First-principles data

We ran HSE06-D3(BJ)//r2SCAN+rVV10 on the reaction O-H* + GeF4 → O-GeF3* + HF (first ligand exchange) on hydroxylated m-HfO2(-111) with 2.3 terminal and 2.3 bridging OH per nm² (1.31 nm² cell) and found that its computed gap of the thin slab with its surface states (before the step) is 5.93 eV, its highest occupied level of the slab (before the step, relative to vacuum) is -7.75 eV, its lowest unoccupied level of the slab (before the step, relative to vacuum) is -1.82 eV, its computed gap of the thin slab with its surface states (at the transition state) is 5.90 eV, its computed gap of the thin slab with its surface states (after the step, with any gaseous product gone) is 5.93 eV and its highest occupied level of the slab (after the step, with any gaseous product gone, relative to vacuum) is -8.37 eV.
When N migration by the interstitial mechanism in NbAl3 (space group I4/mmm) (in the fastest direction, within the (001) plane, under 1 bar of N2, as if the solution stayed dilute and no compound formed) is calculated with PBEsol + harmonic transition-state theory on rescaled r2SCAN geometries and vibrations (remark: not checked against measurements), the log10 of the permeability in atoms/(m s) (100 °C) is -6.3, the log10 of the permeability in atoms/(m s) (400 °C) is 4.6 and the log10 of the permeability in atoms/(m s) (800 °C) is 9.8.
When polar orthorhombic (Pca21) HfO2 with Sc on 6.25% of the cation sites and P on 6.25% of the cation sites (stress-free, one quasi-random Hf28Sc2P2O64 cell, lowest unconstrained path found for polarization reversal in 32 formula units) is calculated with r2SCAN+rVV10, the volume per cation site (at the transition state) is 33.17 Å³ and the computed band gap (at the transition state) is 4.52 eV.
We ran RPBE ΔSCF on r2SCAN+rVV10 geometries on a surface Ru atom (bonded to O and 9 Ru, and to C of the adsorbate; 1.1 Å below the adsorbate-free surface's top heavy atom; one of 2 alike) beside intact adsorbed C2H2 on (2×2)-O_hcp/Ru(0001) at θ_O = 0.25 (coverage 0.99 per nm²) and found that its core-level Ru 3d5/2 binding energy (from the Fermi level, calibrated to one measured line) is 280.12 eV and its core-level Ru 3d5/2 binding-energy shift (relative to the substrate's own line) is 0.12 eV.
When the band of the antisymmetric stretch of H bonded to Mo and Si (mixed with the symmetric stretch of H bonded to Mo and Si; 2 modes per cell) at the reacting site after the step SiH4 → SiH3* + H* on bare Mo(110) (1.1 nm² cell) is calculated with PBEsol (remark: such values missed their lab check in r2SCAN+rVV10; the product may have lower forms), the harmonic wavenumber (intensity-weighted mean) is 903 cm-1.
When an In atom (neighbours O at 2.11, 2.12 and 2.18 Å; nearest metal Zn at 2.85 Å; 1.72 Å from the defect) with the most spin in its sphere at an O vacancy with one H 2.7 Å away (charge 0; as H on metal; the missing O was bonded to 1 In and 2 Zn; the metals nearest to the vacant site are In at 1.7 Å, Zn at 2.2 Å, Zn at 2.5 Å, Zn at 2.6 Å and Zn at 3.1 Å) in non-crystalline In-Zn oxide of metal composition In:Zn = 1:5 is calculated with HSE06 on r2SCAN geometries (remark: a learned potential made the glass; this form is never the stable one in HSE06), the net s spin on the atom (in its PAW sphere) is 0.165 electrons, the net p spin on the atom (in its PAW sphere) is 0.101 electrons and the net d spin on the atom (in its PAW sphere) is 0.003 electrons.
When a PtSSe (Se-Pt-S from the bottom) on HfS2 bilayer midway between AbC AbC and AbC BcA stacking (sites lettered from the bottom, anions in capitals, strained to a common lattice) is calculated with LDA (remark: not checked against measurements), the energy relative to AbC AbC stacking is 30.68 meV per unit cell, the interlayer spacing between the facing atomic planes is 3.003 Å and the electrostatic potential step (vacuum above minus below) is -597.4 mV.
When the elementary step CF3* + * → CF2* + F* on Ir(100) is calculated with RPBE//rev-vdW-DF2, the activation barrier from the adsorbed reactant is 0.36 eV.